Computed values

* BiYLaI$_2$ [P3m1, No. 156]: r2SCAN+rVV10 cell volume per atom 38 Å3/atom
* Y2Pt4AlSi3 [P-4m2]: r²SCAN principal EFG component V$_{zz}$ at the Y site 3.78 ×10²¹ V/m², quadrupole asymmetry parameter for yttrium 0.56, principal EFG component V$_{zz}$ at the Al site -1.39 ×10²¹ V/m², quadrupole asymmetry parameter for aluminum 0.00, unsigned quadrupole coupling constant (QCC) of Al 4.92 MHz, highest NQR transition frequency for Al 1.48 MHz
* Ga$_2$AuNiBa [P4/nmm, No. 129]: r²SCAN avg. Bader vol. (Ba) 25.1 Å^3, avg. Bader vol. (Ni) 17.1 Å^3, avg. Bader vol. (Au) 27.9 Å^3, avg. Bader vol. (Ga) 17.8 Å^3
* indium(III) selenide [C2/m, No. 12]: r2SCAN+rVV10 VB1–VB2 splitting 0.00 eV
* C18H26Mo4N6O14 [P-1]: r2SCAN+rVV10 net magnetic moment μ 0.0 Bohr magnetons per atom
* GaCeRbS$_4$ [P2$_1$/m, No. 11]: r2SCAN+rVV10 unsigned quadrupole coupling constant (QCC) of Ga 13.3 MHz, highest NQR transition frequency for Ga 7.07 MHz
* La4CuAu3 [Pmm2]: r²SCAN single-crystal elastic constant C11 84.3 GPa, single-crystal elastic constant C12 53.3 GPa, single-crystal elastic constant C13 50.7 GPa, single-crystal elastic constant C22 94.3 GPa, single-crystal elastic constant C23 56.9 GPa, single-crystal elastic constant C33 88.7 GPa
* WBaN$_3$ [P1, No. 1]: r2SCAN shifted to the HSE06 gap RI at 589 nm (33° from the c axis) 2.69, n(589 nm) at 27° from the a axis 3.12, RI at 589 nm (59° from the c axis) 3.37
* C$_{12}$H$_{17}$N$_3$O$_3$ [P$\bar{1}$, No. 2]: r2SCAN+rVV10 cell volume per atom 8 Å3/atom
* C$_{11}$H$_{16}$N$_2$O$_6$Zn [P1, No. 1]: r2SCAN+rVV10 avg. Bader vol. (N) 12.4 Å^3, avg. Bader vol. (H) 4.8 Å^3, avg. Bader vol. (Zn) 10.4 Å^3, avg. Bader vol. (C) 8.3 Å^3, avg. Bader vol. (O) 16.8 Å^3
* Sn$_4$Mn [I4/mmm, No. 139]: r²SCAN local magnetic moment on Mn 3.78 μB, local magnetic moment on Sn -0.04 μB
* EuSnSi3O9 [P-6c2]: r²SCAN avg. Bader vol. (Eu) 21.1 Å^3, avg. Bader vol. (Sn) 9.6 Å^3, avg. Bader vol. (Si) 2.8 Å^3, avg. Bader vol. (O) 16.2 Å^3
* Ga$_2$La$_5$Ge$_5$ [C2/m, No. 12]: r²SCAN average interband dielectric loss factor ε″ over the 800–2500 nm band 31
* Ni$_4$CaO$_6$ [Cmcm, No. 63]: r2SCAN+U incompressibility 170 GPa
* strontium metavanadate [Pnma, No. 62]: r²SCAN electron DOS effective mass 15 mₑ, effective density of states in the conduction band at 300 K 1.4e+21 per cm³, energy separation between the two lowest conduction bands 0.00 eV, valence-band hole effective mass 9.1 mₑ, density of states effective mass of holes 13 mₑ, N$_v$ at 300 K 1.2e+21 per cm³
* CrMo$_2$V$_2$ [Cmcm, No. 63]: r²SCAN principal EFG component V$_{zz}$ at the Cr site -0.27 ×10²¹ V/m², quadrupole asymmetry parameter for chromium 0.01, unsigned quadrupole coupling constant (QCC) of Cr 0.983 MHz, highest NQR transition frequency for Cr 0.492 MHz
* MnCuTl$_2$Cl$_6$ [I4/m, No. 87]: r2SCAN+U computed band gap E$_g$ 0.3 eV
* ZnGa3Al3 [P63/m]: r²SCAN interband part of Im ε(ω) at a photon energy of 0.5 eV 384, interband part of Im ε(ω) at a photon energy of 0.75 eV 146, interband part of Im ε(ω) at a photon energy of 1 eV 58, interband part of Im ε(ω) at a photon energy of 1.25 eV 30, interband part of Im ε(ω) at a photon energy of 1.5 eV 17, interband part of Im ε(ω) at a photon energy of 2 eV 6.9
* Sc5Ir2In4 [Pbam]: r²SCAN worst-axis ρ$_{0λ}$ 33.9 ×10⁻¹⁶ Ω m²
* Pu$_2$LaRb$_3$Se$_6$ [C2/m, No. 12]: r2SCAN+rVV10 shifted to the HSE06 gap n(0) 2.18, ε$_∞$ 4.75, RI at 589 nm 2.30, double refraction at long wavelengths 0.173, birefringence value (Δn) at λ = 589 nm 0.252, direct optical absorption onset E$_{onset}$ at 1 μm⁻¹ 2.53 eV
* IrNi [Pmma, No. 51]: r²SCAN absolute local spin moment on Ni including SOC 0.00 μB
* Y5NiS4 [C2/m]: r²SCAN principal EFG component V$_{zz}$ at the Ni site 3.62 ×10²¹ V/m², quadrupole asymmetry parameter for nickel 0.94, unsigned quadrupole coupling constant (QCC) of Ni 14.2 MHz, highest NQR transition frequency for Ni 8.07 MHz
* CuPd$_6$Ti$_5$ [Immm, No. 71]: r²SCAN worst-axis ρ$_{0λ}$ 23.4 ×10⁻¹⁶ Ω m²
* Ni8Pt3Ga [Cm]: r²SCAN D(E$_F$) with spin-orbit interaction 0.86 per eV per atom